First-principles data

AlInS$_{2}$Se (space group #36) by a fit to the RPA's screening (on r²SCAN's bands) → inverse screening length 1.21 Å⁻¹